r2SCAN+rVV10 predicts that the polar Pca2₁ phase of ZrO2 with 6.25 cat.% Zn and 6.25 cat.% Mo (unstressed, disorder represented by a single Zr28Zn2Mo2O64 quasirandom cell) has an effective coordination number of Zn of 5.5, a mean bond length around Zn of 2.120 Å, an effective coordination number of Zr of 6.6, a mean bond length around Zr of 2.138 Å, an effective coordination number of Mo of 6.0 and a mean bond length around Mo of 1.952 Å.